Computed values

According to the study of adsorption in HSE06 (starting from r2SCAN's structures), a (0001)-oriented surface of YAu$_{3}$Zn$_{2}$ (P$\bar{3}$m1, No. 164) has a HSE06 ΔE$_{ads}$(H) of 0.15 eV, a CO adsorption energy (HSE06) of -0.42 eV and a HSE06-calculated ΔE_H* − ΔE_CO* of 0.58 eV.

According to r2SCAN, Hf$_{7}$N$_{7}$Te$_{3}$ (P$\bar{3}$, No. 147) has an average volume per atom of 16.7 Å³ per atom.

At the r2SCAN level, Co$_{2}$Ni$_{5}$Al (P4/mmm, No. 123) shows a maximum magnetic moment on an individual atom of 2.09 Bohr magnetons, a saturation magnetization of 0.86 T, an abs((N_↑ − N_↓)/(N_↑ + N_↓)) at E$_{F}$ of 67 % and an energy of the lowest non-ferromagnetic order relative to the ferromagnetic state of 16 meV per magnetic atom.

According to r2SCAN, Sc$_{4}$Se$_{2}$S (Cmmm, No. 65) has a crystal density of 4.14 g/cc, a formation energy with respect to competing phases of 96 meV atom⁻¹, a cohesive energy per atom of 5.03 eV/atom and a total DOS at the Fermi energy of 0.47 per eV per atom.

At the r2SCAN level, a (1 2 1)-oriented surface of PbLa$_{7}$GaAl$_{7}$O$_{24}$ (P1, No. 1) (remark: may be polar) shows a surface energy γ of 1.45 J/m2.

According to HSE06, Ga$_{4}$Al$_{2}$O$_{9}$ (C2/m, No. 12) has a calculated band gap of 4.41 eV.

At the r2SCAN+rVV10 level, AgAuTe$_{4}$ (P2/c, No. 13) shows a magnetic moment per atom of 0.00 Bohr magnetons per atom.

According to r2SCAN+rVV10, Tl$_{3}$BeCl$_{5}$ (I4/mcm, No. 140) has a crystal density of 5.64 g/cc, a formation energy with respect to competing phases of -4 meV atom⁻¹ and a cohesive energy per atom of 3.35 eV/atom.